First-principles data

[PBEsol on HSE06 geometries] GeO2 on Ge(001) (model 2), Ge dangling bond (backed by two O and one Ge) (charge -1; 1.5 Å into the amorphous GeO2 from the interface; nearest its centre are Ge at 0.0 Å, O at 1.8 Å and O at 1.8 Å) in a stack (remark: atoms' shifts narrowly missed their lab check; one small model of the interface): initial-state Ge 2p BE with the defect minus that without it, for one atom 0.0 Å from the defect center = -1.07 eV, defect-induced initial-state O 1s binding-energy shift averaged over 2 atoms 1.8 Å from the defect center = -0.67 eV, initial-state Ge 2p BE with the defect minus that without it, for one atom 2.6 Å from the defect center = -0.73 eV, initial-state O 1s BE with the defect minus that without it, for one atom 3.1 Å from the defect center = -0.10 eV, initial-state Ge 2p BE with the defect minus that without it, for one atom 3.1 Å from the defect center = -0.40 eV, initial-state O 1s BE with the defect minus that without it, for one atom 3.2 Å from the defect center = -0.28 eV